La3GeS2 in Immm, (001) surface plane, film thickness 6.3 Å by HSE (remark: doubtful: it includes the strain energy of another functional's geometry) -> surface energy σ 0.9 J m-2
LiNbO3-type ReLiO3, (11-20) surface plane, film thickness 7.6 Å by HSE12 (remark: doubtful: it includes the strain energy of another functional's geometry) -> surface energy σ 0.8 J m-2
SrRh2As2 in P21/c, (001) surface, 8.4 Å film by HSE (remark: doubtful: it includes the strain energy of another functional's geometry) -> surface energy σ 0.8 J m-2
PdCs2TeO6 in P-3m1, (11-20) surface plane, film thickness 6.4 Å by GGA-PBEsol -> surface energy σ 0.2 J m-2
W-Co-Pt compound WCo2Pt in I-4m2, (100) surface plane, film thickness 3.7 Å by EAM (force field) -> surface energy σ 2.4 J m-2
yttrium aluminum carbide (YAlC) in Cmcm, (110) surface plane, film thickness 13.0 Å by r²SCAN -> surface energy σ 2.2 J m-2
Zr4SiC2P in P-6m2, (11-20) surface plane, film thickness 8.4 Å by PET-OMat-S (machine-learned potential) -> surface energy σ 1.8 J m-2
tantalum nickel germanide (Ta2NiGe) in P2_1/m, (010) surface plane, film thickness 5.4 Å by GGA-PBEsol -> surface energy σ 2.6 J m-2